## CaW2O6 (C2/m)
r²SCAN+U results
vibrational free energy F_vib at T = 50 K: 68 meV/atom
vibrational free energy F_vib at T = 100 K: 66 meV/atom
vibrational free energy F_vib at T = 200 K: 56 meV/atom
vibrational free energy F_vib at T = 298 K: 39 meV/atom
vibrational free energy F_vib at T = 600 K: -48 meV/atom
vibrational free energy F_vib at T = 1000 K: -219 meV/atom

## ZnMoN2 (P63/mmc), at a temperature of 300 K
r²SCAN results
κ_lat (a axis): 19 W/mK
lattice thermal conductivity κ_l in the b direction: 19 W/mK
c-axis lattice thermal conductivity: 6.1 W/mK

## BaBiO2Cl (Cmcm), at a temperature of 300 K
r²SCAN results
frequency below which phonons contribute 50% of κ_L in 100 nm grains: 55 cm^-1
frequency below which phonons contribute 90% of κ_L in 100 nm grains: 341 cm^-1

## Ba2Lu2O5 (P4/mmm)
r²SCAN results
ΔH_f: -3.34 eV/atom

## KNa2CuO2 (I4mm)
r²SCAN results
dimensionless Fröhlich coupling strength for electrons: 3.68
polaron binding energy for electrons: 125 meV
effective mass of the electron polaron: 1.9 m_0
hole polaron coupling constant (Froehlich alpha): 8.42
average energy of the polar longitudinal-optic modes: 32 meV

## half-Heusler HoNiSb
HSE results
undoped Seebeck coefficient α at 300 K (scattering rate ∝ DOS): 642 uV/K
undoped Seebeck coefficient α at 600 K (scattering rate ∝ DOS): 329 uV/K
undoped Seebeck coefficient α at 900 K (scattering rate ∝ DOS): 219 uV/K

## orthorhombic FeS2, conduction-band electrons
HSE06 + spin-orbit coupling results
thermopower at 300 K for a doping level of 1e+18 cm⁻³: -529 uV/K
thermopower at 300 K for a doping level of 1e+19 cm⁻³: -333 uV/K
thermopower at 300 K for a doping level of 1e+20 cm⁻³: -151 uV/K
thermopower at 300 K for a doping level of 1e+21 cm⁻³: -50 uV/K

## Sr3Ca2Si2N6 (C2/c), electrons
HSE06 + spin-orbit coupling results
thermopower at 300 K for a doping level of 1e+18 cm⁻³: -388 uV/K
thermopower at 300 K for a doping level of 1e+19 cm⁻³: -199 uV/K
thermopower at 300 K for a doping level of 1e+20 cm⁻³: -63 uV/K

## Y3Ag4AsS8 (R-3m)
HSE results
ε_inf: 8.83
index of refraction (n): 2.97
birefringence Δn: 0.270
sub-bandgap reflectance: 0.246
electronic part of the polarisability (α_el): 57.7 Å³ per formula unit

## PbICl (Pnma)
r²SCAN+rVV10 and r²SCAN results
position of the strongest infrared absorption band: 32 cm^-1
integrated intensity of the strongest infrared absorption band: 186 km/mol
total intensity of the IR-active modes: 733 km/mol
max. polar LO freq.: 205 cm^-1

## Cu2ZnSiTe2S2 (Fmm2)
r²SCAN results
largest thickness-shear coupling k²: 0.2 %
maximum effective transverse piezoelectric coefficient e_31,f: 0.07 C/m2
maximum harvesting FOM (e_31,f)²/(ε_0ε_r): 0.05 GPa

## HfS2 (Fd-3m)
r²SCAN results
position of the strongest infrared absorption band: 177 cm^-1
integrated intensity of the strongest infrared absorption band: 1008 km/mol
total intensity of the IR-active modes: 1920 km/mol
max. polar LO freq.: 318 cm^-1

## PrZn3 (Pnma)
r²SCAN results
λ_ep: 0.82
Σλ_ν/λ for the three lowest phonon branches (ν = 1–3): 20 %
superconducting critical temperature T_c in the absence of 4f moments: 4.2 K
anisotropic superconducting T_c neglecting 4f magnetic moments: 4.5 K
critical temperature T_c from McMillan's formula with 4f magnetism ignored: 4.5 K
superconducting T_c^AD with 4f magnetism ignored: 4.7 K

## Ti3NbN4 (Pm-3m)
r²SCAN results
maximum phonon energy: 80 meV

## HfTe3O8 (Ia-3)
r²SCAN results
remark: has imaginary modes
minimum phonon frequency (negative if imaginary): -69 cm^-1
phonon cut-off frequency ν_max: 882 cm^-1

## HgCd2Se3 (Cc)
r²SCAN+rVV10 and r²SCAN results
largest thickness-shear coupling k²: 2.6 %
maximum effective transverse piezoelectric coefficient e_31,f: 0.31 C/m2
maximum harvesting FOM (e_31,f)²/(ε_0ε_r): 0.8 GPa